Calculated properties

the gas-phase ligand exchange SiCl(CH3)3 + Al(CH3)3 → Si(CH3)4 + Al(CH3)2Cl; ωB97X-D3(BJ); activation entropy at 298 K and 1 bar (from separated reactants, singlet path): -189.9 J/(mol K); zero-point contribution to the activation enthalpy (from separated reactants, singlet path): 9.5 kJ/mol
gas-phase oxidative addition Pt(CH3)2(cod) + Si2H6 → Pt(SiH3)2(CH3)2(cod), cod: 1,5-cyclooctadiene; ωB97X-D3(BJ); activation entropy at 298 K and 1 bar (from separated reactants, singlet path): -191.2 J/(mol K); zero-point contribution to the activation enthalpy (from separated reactants, singlet path): 11.8 kJ/mol
the gas-phase abstraction IrF6 + H → IrF5 + HF; ωB97X-D3(BJ) (remark: spin-contaminated); activation entropy at 298 K and 1 bar (from separated reactants, triplet path): -78.8 J/(mol K); zero-point contribution to the activation enthalpy (from separated reactants, triplet path): 2.5 kJ/mol
the gas-phase ligand exchange SiCl4 + BH3 → SiHCl3 + BH2Cl; ωB97X-D3(BJ); activation entropy at 298 K and 1 bar (from separated reactants, singlet path): -138.8 J/(mol K); zero-point contribution to the activation enthalpy (from separated reactants, singlet path): 14.6 kJ/mol
the gas-phase ligand exchange Rh(acac)(cod) + SiH2Cl2 → Rh(cod)Cl + SiH2ClOC(CH3)(CHC(CH3)(O)), acac: acetylacetonate, cod: 1,5-cyclooctadiene; ωB97X-D3(BJ); activation entropy at 298 K and 1 bar (from separated reactants, singlet path): -184.9 J/(mol K); zero-point contribution to the activation enthalpy (from separated reactants, singlet path): 3.3 kJ/mol
gas-phase reaction HCl + Si(NH2)3 → H + SiCl(NH2)3, second reactant: a molecular model of a K centre, which is a threefold Si with an unpaired electron; surface modeled: silicon nitride; ωB97X-D3(BJ); activation entropy at 298 K and 1 bar (from separated reactants, doublet path): -138.9 J/(mol K); zero-point contribution to the activation enthalpy (from separated reactants, doublet path): -2.6 kJ/mol
Nb(CH3)3Cl2 + SiH4 → Nb(SiH3)(CH3)2Cl2 + CH4 (silylation, gas phase); ωB97X-D3(BJ); activation entropy at 298 K and 1 bar (from separated reactants, singlet path): -162.2 J/(mol K); zero-point contribution to the activation enthalpy (from separated reactants, singlet path): 12.6 kJ/mol
the gas-phase ligand exchange AlF3 + Si2H6 → AlHF2 + SiH3SiH2F; ωB97X-D3(BJ); activation entropy at 298 K and 1 bar (from separated reactants, singlet path): -147.5 J/(mol K); zero-point contribution to the activation enthalpy (from separated reactants, singlet path): 6.0 kJ/mol
gas-phase abstraction Al(CH3CH(CH3)O)(CH3)2 + CH3 → Al(CH3CH(CH3)O)(CH2)(CH3) + CH4; ωB97X-D3(BJ); activation entropy at 298 K and 1 bar (from separated reactants, doublet path): -144.3 J/(mol K); zero-point contribution to the activation enthalpy (from separated reactants, doublet path): -1.3 kJ/mol
gas-phase reaction HfCpCl3 + cyclo[OSiH2OSiH2OSiH2] → Hf(OSiH2OSiH2OSiH2(cyclo[CHCHCHCHCH]))Cl3, second reactant: a molecular model of a siloxane ring of three Si; surface modeled: silica; ωB97X-D3(BJ); activation entropy at 298 K and 1 bar (from separated reactants, singlet path): -205.4 J/(mol K); zero-point contribution to the activation enthalpy (from separated reactants, singlet path): 1.4 kJ/mol
reaction of InCl3 with HCOOH to form In(HCOO)Cl2 and HCl in the gas phase; ωB97X-D3(BJ); activation entropy at 298 K and 1 bar (from separated reactants, singlet path): -156.2 J/(mol K); zero-point contribution to the activation enthalpy (from separated reactants, singlet path): -6.8 kJ/mol
reaction of NbBr5 with HCOOH to form Nb(HCOO)Br4 and HBr in the gas phase; ωB97X-D3(BJ); activation entropy at 298 K and 1 bar (from separated reactants, singlet path): -154.1 J/(mol K); zero-point contribution to the activation enthalpy (from separated reactants, singlet path): -9.5 kJ/mol